Calculated properties

Zn2PN3 (Cmc21, #36)
functional: r2SCAN meta-GGA
one-dimensional root-mean-square displacement of nitrogen at 0 K: 4.9 pm
one-dimensional root-mean-square displacement of nitrogen at 300 K: 6.3 pm
one-dimensional root-mean-square displacement of phosphorus at 0 K: 3.6 pm
one-dimensional root-mean-square displacement of phosphorus at 300 K: 5.1 pm
one-dimensional root-mean-square displacement of zinc at 0 K: 4.0 pm
one-dimensional root-mean-square displacement of zinc at 300 K: 7.0 pm

MgSr2Ge2O7 (P-421m, #113)
functional: r2SCAN meta-GGA
one-dimensional root-mean-square displacement of strontium at 0 K: 4.4 pm
one-dimensional root-mean-square displacement of strontium at 300 K: 10.8 pm

ZnMg3O4 (P4/mmm, #123)
functional: r2SCAN meta-GGA
one-dimensional root-mean-square displacement of oxygen at 0 K: 5.2 pm
one-dimensional root-mean-square displacement of oxygen at 300 K: 6.6 pm
one-dimensional root-mean-square displacement of magnesium at 0 K: 4.8 pm
one-dimensional root-mean-square displacement of magnesium at 300 K: 6.5 pm
one-dimensional root-mean-square displacement of zinc at 0 K: 3.9 pm
one-dimensional root-mean-square displacement of zinc at 300 K: 6.6 pm

Ga7ScN8 (Cm, #8)
functional: r2SCAN meta-GGA
one-dimensional root-mean-square displacement of nitrogen at 0 K: 4.9 pm
one-dimensional root-mean-square displacement of nitrogen at 300 K: 6.4 pm
one-dimensional root-mean-square displacement of scandium at 0 K: 4.0 pm
one-dimensional root-mean-square displacement of scandium at 300 K: 6.3 pm
one-dimensional root-mean-square displacement of gallium at 0 K: 3.5 pm
one-dimensional root-mean-square displacement of gallium at 300 K: 5.9 pm

CdPrSbO (P4/nmm, #129)
functional: r2SCAN meta-GGA
one-dimensional root-mean-square displacement of praseodymium at 0 K: 3.5 pm
one-dimensional root-mean-square displacement of praseodymium at 300 K: 8.7 pm

InGe2TaO8 (I-4m2, #119)
functional: r2SCAN meta-GGA
one-dimensional root-mean-square displacement of oxygen at 0 K: 5.5 pm
one-dimensional root-mean-square displacement of oxygen at 300 K: 7.9 pm
one-dimensional root-mean-square displacement of germanium at 0 K: 3.3 pm
one-dimensional root-mean-square displacement of germanium at 300 K: 5.6 pm
one-dimensional root-mean-square displacement of indium at 0 K: 3.1 pm
one-dimensional root-mean-square displacement of indium at 300 K: 6.0 pm

c-Si
functional: r2SCAN meta-GGA
one-dimensional root-mean-square displacement of silicon at 0 K: 4.8 pm
one-dimensional root-mean-square displacement of silicon at 300 K: 7.7 pm

orthorhombic InAgS2
functional: r2SCAN meta-GGA
one-dimensional root-mean-square displacement of sulfur at 0 K: 5.5 pm
one-dimensional root-mean-square displacement of sulfur at 300 K: 12.6 pm
one-dimensional root-mean-square displacement of silver at 0 K: 5.7 pm
one-dimensional root-mean-square displacement of silver at 300 K: 18.4 pm
one-dimensional root-mean-square displacement of indium at 0 K: 4.3 pm
one-dimensional root-mean-square displacement of indium at 300 K: 12.1 pm

CaF2 (Fm-3m)
functional: r2SCAN meta-GGA
one-dimensional root-mean-square displacement of fluorine at 0 K: 6.0 pm
one-dimensional root-mean-square displacement of fluorine at 300 K: 9.0 pm
one-dimensional root-mean-square displacement of calcium at 0 K: 4.6 pm
one-dimensional root-mean-square displacement of calcium at 300 K: 7.8 pm

ferroelectric TaLiO3 (R3c, #161)
functional: r2SCAN meta-GGA
one-dimensional root-mean-square displacement of lithium at 0 K: 8.8 pm
one-dimensional root-mean-square displacement of lithium at 300 K: 11.7 pm
one-dimensional root-mean-square displacement of oxygen at 0 K: 5.4 pm
one-dimensional root-mean-square displacement of oxygen at 300 K: 7.5 pm
one-dimensional root-mean-square displacement of tantalum at 0 K: 2.7 pm
one-dimensional root-mean-square displacement of tantalum at 300 K: 5.4 pm

orthorhombic SnS (Pnma, #62)
functional: r2SCAN meta-GGA
one-dimensional root-mean-square displacement of sulfur at 0 K: 5.6 pm
one-dimensional root-mean-square displacement of sulfur at 300 K: 11.6 pm
one-dimensional root-mean-square displacement of tin at 0 K: 4.4 pm
one-dimensional root-mean-square displacement of tin at 300 K: 12.2 pm

GaCdSbTe (R3m, #160)
functional: r2SCAN meta-GGA
one-dimensional root-mean-square displacement of gallium at 0 K: 4.7 pm
one-dimensional root-mean-square displacement of gallium at 300 K: 11.8 pm
one-dimensional root-mean-square displacement of cadmium at 0 K: 4.8 pm
one-dimensional root-mean-square displacement of cadmium at 300 K: 14.9 pm
one-dimensional root-mean-square displacement of antimony at 0 K: 4.0 pm
one-dimensional root-mean-square displacement of antimony at 300 K: 11.0 pm